First-principles data

rubidium neodymium tetraphosphate (P2₁/c, #14) by DFT-r2SCAN -> mean Bader charge on rubidium atoms 0.91 e, mean Bader charge on neodymium atoms 2.41 e, mean Bader charge on phosphorus atoms 3.87 e, mean Bader charge on oxygen atoms -1.57 e
Ni₈PtGe₂ (Immm, #71) by DFT-r2SCAN -> per-atom electron population of the occupied Ni(3d) states 8.9, band center ε_3d − EF of occupied Ni states -1.83 eV, per-atom electron population of the occupied Pt(5d) states 9.0, band center ε_5d − EF of occupied Pt states -4.07 eV, per-atom electron population of the occupied Ge(4s) states 1.5, band center ε_4s − EF of occupied Ge states -10.04 eV
YCrAl₅ (P4/mmm, #123) by DFT-r2SCAN -> absorption cross section per unit volume of a small sphere in water from 400 to 700 nm 13 μm²/μm³, absorption cross section per unit volume of a small sphere in water from 700 to 1350 nm 6.3 μm²/μm³
MnCoSb (P4/nmm, #129) by DFT-r2SCAN -> PDOS(EF) of manganese 3d orbitals per eV per atom of Mn 0.18, PDOS(EF) of cobalt 3d orbitals per eV per atom of Co 0.39, PDOS(EF) of antimony 5s orbitals per eV per atom of Sb 0.032, PDOS(EF) of antimony 5p orbitals per eV per atom of Sb 0.32
ordered Sr₀.₅Ca₀.₅RhGe (P4mm, #99) by DFT-r2SCAN -> formation energy -0.78 eV atom⁻¹
Na₃B₃O₄(OH)₄ (Cc, #9) by DFT-HSE06 -> computed minimum direct band gap 6.71 eV, computed energy gap including spin-orbit interaction 6.67 eV
HoAgTe₂ (P4̄2₁m, #113) by r2SCAN+rVV10 -> electron effective mass m* 0.48 m_0
Ag7S2ClF2 (Imm2) by DFT-HSE06 -> computed E_gap 1.32 eV
FeNi₆Zn (P4/mmm, #123) by DFT-r2SCAN -> minimum iron–nickel bond distance d_min 2.47 angstrom, distance between nearest nickel atoms 2.47 angstrom, minimum nickel–zinc bond distance d_min 2.50 angstrom
Sc₃Hf₃FeAs₂ (P6̄2m, #189) by DFT-r2SCAN -> logarithmic derivative of the magnetic moment with respect to volume 1.03, bulk modulus 96.4 GPa
Ir₂CrGa (P4/mmm, #123) by DFT-r2SCAN -> minimum iridium–gallium bond distance d_min 2.61 angstrom, minimum iridium–chromium bond distance d_min 2.65 angstrom
Mg₂Zn₁₁ (Pm3̄, #200) by DFT-r2SCAN -> reflectivity (450 nm) 80 %, reflectivity (550 nm) 77 %, reflectivity (633 nm) 73 %, reflectivity (650 nm) 73 %
YCu₄ZnGa₂ (R3̄m, #166) by DFT-r2SCAN -> reflectivity (450 nm) 49 %, reflectivity (550 nm) 59 %, reflectivity (633 nm) 77 %, reflectivity (650 nm) 78 %
Zr₂Pd₂GaBi (I4̄2d, #122) by DFT-r2SCAN -> band gap pressure coefficient 6.5 meV/GPa, computed band gap volume deformation potential -0.79 eV, computed slope of the minimum direct gap vs. ln(V/V0) -0.79 eV, bulk modulus 122 GPa
CsLiScBr₅ (C2/c, #15) by r2SCAN with spin–orbit coupling -> spin splitting of the valence band 0.00 meV, valence-band linear Rashba/Dresselhaus spin-splitting coefficient 0.00 eV Å, conduction band spin-splitting energy 0.00 meV, conduction-band spin-splitting coefficient α 0.00 eV Å
K₃ZnNi₂F₉ (P3̄m1, #164) by r2SCAN+U -> main component Vzz of the EFG tensor at Zn 0.00 ×10²¹ V/m², main component Vzz of the EFG tensor at Ni 0.009 ×10²¹ V/m², nickel electric field gradient (EFG) asymmetry parameter 0.00, magnitude of the Ni quadrupole coupling constant 0.034 MHz, max. NQR freq. (Ni) 0.017 MHz
Ba₂PtSn₂ (C2/m, #12) by DFT-r2SCAN -> minimum platinum–tin bond distance d_min 2.73 angstrom, minimum barium–tin bond distance d_min 3.47 angstrom
Y₂Pd₅Zn₂In (P4/mbm, #127) by DFT-r2SCAN -> reflectivity (450 nm) 47 %, reflectivity (550 nm) 60 %, reflectivity (633 nm) 63 %, reflectivity (650 nm) 64 %
SnBi (P4/nmm, #129) by r2SCAN+rVV10 -> mean Bader charge on tin atoms 0.16 e, mean Bader charge on bismuth atoms -0.16 e
Si₇C (P4̄3m, #215) by DFT-r2SCAN -> interband ε2 at 0.5 eV 0.89, interband ε2 at 0.75 eV 1.2, interband ε2 at 1 eV 1.5, interband ε2 at 1.25 eV 1.6, interband ε2 at 1.5 eV 1.9, interband ε2 at 2 eV 1.9
Fe₆NiPt₁₂ (R3̄, #148) by DFT-r2SCAN -> free-carrier plasma frequency 3.90 eV, root mean square (RMS) electron velocity on the Fermi surface 3.20 ×10⁵ m/s, ρ·λ 15.1 ×10⁻¹⁶ Ω m², minimum plasma frequency 3.88 eV, maximum plasma frequency 3.95 eV, ρλ along the most favorable axis 13.9 ×10⁻¹⁶ Ω m²
Na₂BaSnTe₄ (I4̄2m, #121) by r2SCAN+rVV10 -> mean Bader charge on sodium atoms 0.85 e, mean Bader charge on barium atoms 1.40 e, mean Bader charge on tin atoms 0.77 e, mean Bader charge on tellurium atoms -0.97 e
Rb2HgCdBr6 (C2/m) by r2SCAN+rVV10 shifted to the HSE06 gap -> refractive index in the long-wavelength limit 2.01, optical dielectric constant 4.04, refractive index at a wavelength of 589 nm 2.18, long-wavelength birefringence 0.078, birefringence value (Δn) at λ = 589 nm 0.102, lowest photon energy with direct absorption coefficient α_dir ≥ 1 μm⁻¹ 2.40 eV
MgMnV₅O₁₂ (P1, #1) by r2SCAN+U shifted to the HSE06 gap -> index of refraction at 45° to the a-axis for a wavelength of 589 nm 2.24, index of refraction at 47° to the a-axis for a wavelength of 589 nm 2.66, refractive index at 589 nm for light polarized at 38° to b 2.96